HSE06 gives the point defect Ge(Sn) in kesterite-type Cu2ZnSnSe4 (substituted fraction x = 1/4) (remark: doubtful: it includes the strain energy of another functional's geometry) a substitution energy of 0.31 eV.